Calculated properties

Formula & System & Theory & Remark & O 1s core ionization energy (relative to the vacuum level of the surface with no adsorbate, calibrated using one experimental peak) [eV] & E_B(O 1s) − E_B(substrate O 1s) [eV] \\
\hline
(101) surface of α-cristobalite SiO₂ with a single-silanol density of 4.9 nm⁻² & surface O atom (bonded to Si, and to V of the adsorbate; 0.4 Å below the adsorbate-free surface's top heavy atom) beside the adsorbed product of the step O-H* + VO(OiPr)3 → O-VO(OiPr)2* + iPrOH, coverage 0.61 per nm² & PBEsol ΔSCF on r²SCAN+rVV10 geometries & its lab check passed, but had no case like this; the product may have lower forms & 537.17 & -0.77 \\